Calculated properties

Crystal & System & Theory & Remark & Quadrupole coupling C_Q of ⁶⁷Zn [MHz] & Field-gradient asymmetry η \\
\hline
amorphous gallium-zinc oxide (1:5 Ga:Zn) & Zn atom (with a share of the trapped electrons; neighbours O at 1.96, 2.05 and 2.19 Å; nearest metal Zn at 2.64 Å; 1.65 Å from the defect) at an O vacancy (charge 0; the missing O was bonded to 4 Zn; nearest metals Zn at 1.6 Å, Zn at 1.7 Å, Zn at 1.7 Å, Zn at 2.0 Å and Zn at 3.1 Å) & LAK on r²SCAN geometries & such values missed their lab check; a learned potential made the glass & 19.7 & 0.70 \\